Within MACE-MPA-0 (machine-learned potential), monoclinic Au6 Pd2 Ta1 [C2/m] is found to have a polycrystalline shear modulus in the Voigt-Reuss-Hill approximation of 37.45 GPa, an E_VRH of 103.7 GPa, a Poisson's ratio (Hill) of 0.384, a polycrystalline P-wave velocity of 3.436 km/s, an aggregate shear-wave velocity V_S of 1.491 km/s and a Debye temperature (elastic) of 194.0 K. CuCdGaS3 [Cm] was studied in HSE06, where its polycrystalline shear modulus in the Voigt-Reuss-Hill approximation equals 27.69 GPa, its E_VRH equals 73.09 GPa, its Poisson's ratio (Hill) equals 0.320, its polycrystalline P-wave velocity equals 4.818 km/s, its aggregate shear-wave velocity V_S equals 2.481 km/s and its Debye temperature (elastic) equals 299.6 K. monoclinic Cd2 Hg2 S3 Se1 [Pm] was studied in SevenNet-l3i5 (machine-learned potential), where its polycrystalline shear modulus in the Voigt-Reuss-Hill approximation equals 14.75 GPa, its E_VRH equals 40.29 GPa, its Poisson's ratio (Hill) equals 0.366, its polycrystalline P-wave velocity equals 3.398 km/s, its aggregate shear-wave velocity V_S equals 1.564 km/s and its Debye temperature (elastic) equals 173.7 K. Within SevenNet-l3i5 (machine-learned potential), LuBiO4 [C2/c] is found to have a polycrystalline shear modulus in the Voigt-Reuss-Hill approximation of 50.53 GPa, an E_VRH of 132.1 GPa, a Poisson's ratio (Hill) of 0.307, a polycrystalline P-wave velocity of 4.364 km/s, an aggregate shear-wave velocity V_S of 2.304 km/s and a Debye temperature (elastic) of 325.9 K. Within PET-OMat-S (machine-learned potential), MgHfSb [Fmmm] is found to have a polycrystalline shear modulus in the Voigt-Reuss-Hill approximation of 33.25 GPa, an E_VRH of 86.43 GPa, a Poisson's ratio (Hill) of 0.300, a polycrystalline P-wave velocity of 3.875 km/s, an aggregate shear-wave velocity V_S of 2.073 km/s and a Debye temperature (elastic) of 241.6 K. Within EAM (force field), Ti3Co2Cu3 [P-62m] is found to have a polycrystalline shear modulus in the Voigt-Reuss-Hill approximation of 31.23 GPa, an E_VRH of 84.88 GPa, an elastic modulus C11 of 118.1 GPa, an elastic modulus C12 of 85.46 GPa, an elastic modulus C13 of 90.46 GPa and an elastic modulus C33 of 140.1 GPa. Ca2AgAuAs2 [P-6m2] was studied in PET-MAD-S 1.6 (machine-learned potential), where its polycrystalline shear modulus in the Voigt-Reuss-Hill approximation equals 30.24 GPa, its E_VRH equals 77.81 GPa, its elastic modulus C11 equals 133.2 GPa, its elastic modulus C12 equals 66.29 GPa, its elastic modulus C13 equals 26.86 GPa and its elastic modulus C33 equals 77.21 GPa. monoclinic Fe1 Ir3 Ru1 [C2/m] was studied in PET-OMat-S (machine-learned potential), where its polycrystalline shear modulus in the Voigt-Reuss-Hill approximation equals 138.3 GPa, its E_VRH equals 299.7 GPa, its Poisson's ratio (Hill) equals 0.083, its polycrystalline P-wave velocity equals 4.157 km/s, its aggregate shear-wave velocity V_S equals 2.802 km/s and its Debye temperature (elastic) equals 379.4 K. Within EAM (force field), tetragonal Fe5 Pd1 Pt4 [P4/mmm] is found to have a polycrystalline shear modulus in the Voigt-Reuss-Hill approximation of 57.91 GPa, an E_VRH of 158.7 GPa, an elastic modulus C11 of 308.6 GPa, an elastic modulus C12 of 131.7 GPa, an elastic modulus C13 of 184.3 GPa and an elastic modulus C33 of 223.5 GPa. Within PET-OMat-S+D3(BJ) (machine-learned potential), monoclinic Al3 As4 Ga3 P2 [Pm] is found to have a polycrystalline shear modulus in the Voigt-Reuss-Hill approximation of 42.28 GPa, an E_VRH of 106.7 GPa, a Poisson's ratio (Hill) of 0.261 and a theoretical Vickers hardness (H_v, empirical model) of 6.385 GPa. monoclinic In2 O7 V2 [C2/m] was studied in PBEsol, where its polycrystalline shear modulus in the Voigt-Reuss-Hill approximation equals 46.48 GPa, its E_VRH equals 125.7 GPa, its maximum local spin moment equals 0.767 μ_B, its Poisson's ratio (Hill) equals 0.352, its polycrystalline P-wave velocity equals 6.350 km/s and its aggregate shear-wave velocity V_S equals 3.038 km/s. Within MACE-MPA-0 (machine-learned potential), cubic Ga12 Mn1 [Im-3] is found to have a polycrystalline shear modulus in the Voigt-Reuss-Hill approximation of 18.64 GPa, an E_VRH of 49.82 GPa, an elastic modulus C11 of 74.54 GPa, an elastic modulus C12 of 38.79 GPa, an elastic modulus C44 of 19.17 GPa and a Poisson's ratio (Hill) of 0.336. Within MACE-MPA-0 (machine-learned potential), monoclinic Cd1 Hg1 Mg1 S4 Zn1 [Pm] is found to have a polycrystalline shear modulus in the Voigt-Reuss-Hill approximation of 18.46 GPa, an E_VRH of 49.77 GPa, an ω_max(Γ) of the simulation cell of 329.1 cm⁻¹, a ΔH_mix relative to MgHgZn2S4 (R3m) and MgHgCd2S4 (R3m) of -1.516 meV/atom, a Poisson's ratio (Hill) of 0.348 and a polycrystalline P-wave velocity of 4.160 km/s. La2YScO6 [R3] was studied in HSE06, where its polycrystalline shear modulus in the Voigt-Reuss-Hill approximation equals 51.54 GPa, its E_VRH equals 137.0 GPa, its ΔH_mix relative to LaYO3 (R-3) and LaScO3 (R-3) equals 6.431 meV/atom, its Poisson's ratio (Hill) equals 0.329, its polycrystalline P-wave velocity equals 6.019 km/s and its aggregate shear-wave velocity V_S equals 3.039 km/s. V2PdAu5 [I4/mmm] was studied in SevenNet-0 (machine-learned potential), where its polycrystalline shear modulus in the Voigt-Reuss-Hill approximation equals 18.58 GPa, its E_VRH equals 53.06 GPa, its ω_max(Γ) of the simulation cell equals 165.5 cm⁻¹, its Poisson's ratio (Hill) equals 0.428, its polycrystalline P-wave velocity equals 3.175 km/s and its aggregate shear-wave velocity V_S equals 1.127 km/s. CaNb3O8 [Cm] was studied in MACE-MPA-0 (machine-learned potential), where its polycrystalline shear modulus in the Voigt-Reuss-Hill approximation equals 28.85 GPa, its E_VRH equals 80.32 GPa, its Poisson's ratio (Hill) equals 0.392, its polycrystalline P-wave velocity equals 6.274 km/s, its aggregate shear-wave velocity V_S equals 2.643 km/s and its Debye temperature (elastic) equals 361.0 K. Within PET-OMat-S+D3(BJ) (machine-learned potential), monoclinic Al1 Rb1 S2 [C2] is found to have a polycrystalline shear modulus in the Voigt-Reuss-Hill approximation of 4.67 GPa, an E_VRH of 12.54 GPa and a Poisson's ratio (Hill) of 0.342. Within SevenNet-l3i5 (machine-learned potential), WMoCrC3 [Amm2] is found to have a polycrystalline shear modulus in the Voigt-Reuss-Hill approximation of 117.7 GPa, an E_VRH of 319.7 GPa, a Poisson's ratio (Hill) of 0.358, a polycrystalline P-wave velocity of 7.197 km/s, an aggregate shear-wave velocity V_S of 3.381 km/s and a Debye temperature (elastic) of 527.8 K. Nb2CSTe [P3m1] was studied in SevenNet-l3i5+D3(BJ) (machine-learned potential), where its polycrystalline shear modulus in the Voigt-Reuss-Hill approximation equals 16.67 GPa, its E_VRH equals 45.59 GPa, its elastic modulus C11 equals 161.0 GPa, its elastic modulus C12 equals 70.52 GPa, its elastic modulus C13 equals 24.17 GPa and its elastic modulus C33 equals 53.31 GPa. Within PBEsol, orthorhombic As1 Sc1 Se1 [Pnma] is found to have a polycrystalline shear modulus in the Voigt-Reuss-Hill approximation of 59.26 GPa, an E_VRH of 145.9 GPa, a Poisson's ratio (Hill) of 0.231, a polycrystalline P-wave velocity of 5.414 km/s, an aggregate shear-wave velocity V_S of 3.202 km/s and a Debye temperature (elastic) of 395.5 K. Within PET-OMAD-S (machine-learned potential), tetragonal Au1 Ba1 Sc1 [P4/nmm] is found to have a polycrystalline shear modulus in the Voigt-Reuss-Hill approximation of 13.04 GPa, an E_VRH of 35.30 GPa, an elastic modulus C11 of 59.63 GPa, an elastic modulus C12 of 28.14 GPa, an elastic modulus C13 of 32.02 GPa and an elastic modulus C33 of 57.34 GPa. tetragonal Ag1 Co2 Ni1 [P4mm] was studied in EAM (force field), where its polycrystalline shear modulus in the Voigt-Reuss-Hill approximation equals 46.32 GPa, its E_VRH equals 124.9 GPa, its elastic modulus C11 equals 209.3 GPa, its elastic modulus C12 equals 77.70 GPa, its elastic modulus C13 equals 125.5 GPa and its elastic modulus C33 equals 163.1 GPa. Within SevenNet-0 (machine-learned potential), ZrNb2Co4Ge4 [Immm] is found to have a polycrystalline shear modulus in the Voigt-Reuss-Hill approximation of 43.09 GPa, an E_VRH of 119.0 GPa, an ω_max(Γ) of the simulation cell of 256.6 cm⁻¹, a ΔH_mix relative to Nb3Co4Ge4 (Immm) and Zr3Co4Ge4 (Immm) of -21.61 meV/atom, a Poisson's ratio (Hill) of 0.380 and a polycrystalline P-wave velocity of 5.163 km/s. rhombohedral C4 Mo1 Ti2 Zr1 [R3m] was studied in PET-OMAD-S (machine-learned potential), where its polycrystalline shear modulus in the Voigt-Reuss-Hill approximation equals 164.6 GPa, its E_VRH equals 406.2 GPa, its elastic modulus C11 equals 465.0 GPa, its elastic modulus C12 equals 132.0 GPa, its elastic modulus C13 equals 164.4 GPa and its elastic modulus C33 equals 438.4 GPa.